First-principles data

r²SCAN with HSE06 band edges predicts that N on Zn's site in Zn3WN4 (Pmn21) (site 4b at 0.25 0.33 0.5, in equilibrium with the phases into which the crystal would decompose) has a formation energy (charge -3, Fermi level at VBM) of 13.52 eV.